Computed values

## In12NiCo (I4/mmm), -0.75% biaxial strain in the (110) plane
r²SCAN results
lattice constant a: 6.335 Å
lattice constant c: 16.01 Å
density: 7.729 g/cm³
mean distance to the nearest neighbour: 2.824 Å
shortest distance from In to its first shell of neighbours: 2.678 Å
longest distance from In to its first shell of neighbours: 3.383 Å

## AlCd2AgSe4 (Cm), +1.5% uniaxial strain along [100]
HSE results
lattice constant a: 15.70 Å
lattice constant b: 4.167 Å
lattice constant c: 7.442 Å
density: 5.172 g/cm³
mean distance to the nearest neighbour: 2.504 Å
shortest distance from Cd to its first shell of neighbours: 2.579 Å

## BiAuCs2 (Cmcm), -1.5% biaxial strain in the (001) plane
HSE results
lattice constant a: 11.77 Å
lattice constant b: 7.987 Å
lattice constant c: 7.618 Å
density: 6.233 g/cm³
mean distance to the nearest neighbour: 3.224 Å
shortest distance from Bi to its first shell of neighbours: 2.745 Å

## ordered Rb0.8K0.2H (R-3m)
HSE results
lattice constant a: 4.208 Å
lattice constant c: 51.58 Å
density: 2.432 g/cm³
mean distance to the nearest neighbour: 2.967 Å